Q: What does r2SCAN+rVV10 give for a top Hf atom (originally bonded to 6 F) carrying 2 Br (the surface has 2 F fewer) on HfF4(100) (1.52 nm² cell) (remark: a state may be metastable)?
A: The Bader charge of the Hf atom is 2.69 e, the total Bader charge of the ligands is -1.12 e, the outward displacement of the Hf atom is 0.08 Å, the length of the Hf atom's shortest bond to the surface is 2.10 Å and the number of the Hf atom's remaining bonds to the surface is 5.